Computed values

Task: estimate the transition-state theory on r2SCAN+rVV10 result for the reaction Si-Si + H2S → Si-SH + H-Si of one molecule with one Si-Si bond in H$_{12}$Si$_{108}$ model of a-Si:H with 10% H (representative site, Si–Si bond 2.29 Å, attacked Si bound to 1 H and 3 Si, leaving Si bound to 4 Si at 103°, 113° and 123° to the bond) (remark: not checked against measurements; a learned potential made the glass; some cells of the glass have a lower form; the attacked bond doesn't fully break; no tunnelling or back reaction).
Answer: decadic logarithm of the rate in s⁻¹, normalised per bond, with the dissolved molecules in equilibrium with 1 bar of gas at 400 °C -7.7 and decadic logarithm of the rate in s⁻¹, normalised per bond, with the dissolved molecules in equilibrium with 1 bar of gas at 900 °C -1.9

Q: What does transition-state theory on r2SCAN+rVV10 give for the reaction Si-O + HF → Si-F + H-O of one molecule with one Si-O bond in amorphous Na2Si2O5 (at one 1.57 Å bond picked for a low transition state, with the attacked Si bonded to 4 O, and the leaving O to 1 Si and 3 Na at angles of 94°, 99° and 127° to the bond) (remark: not checked against measurements; a learned potential made the glass; other bonds change too; may be several orders of magnitude too high; the search is unsure in glasses with a metal; rough, as the saddle's unstable mode wasn't resolved; the attacked bond doesn't fully break; a higher saddle may lie on the way; no tunnelling or back reaction)?
A: The decadic logarithm of the rate in s⁻¹, normalised per bond, with the dissolved molecules in equilibrium with 1 bar of gas at 25 °C is 11.1.